Task: estimate the PBEsol ΔSCF on r2SCAN+rVV10 geometries result for a surface Ni atom (bonded to 4 Si, and to Si of the adsorbate; level with the adsorbate-free surface's top heavy atom) beside reacted Si2H6 (split into H4Si2 (on Ni) and 2 × H (on Si)) on bare (010) surface of NiSi (space group Pnma, b < a and b < c) (adsorbate coverage of 0.89 per nm²) (remark: its lab check passed, but had no case like this; the thin slab distorts; the surface is metastable, as it has a lower form; other products may be lower).
Answer: Ni 2p3/2 binding energy shift relative to the substrate peak -0.39 eV